Computed values

Task: estimate the r²SCAN+rVV10 result for ordered ZnTe0.5Se0.5 (P3m1, no. 156).
Answer: volume 25.3 Å³ per atom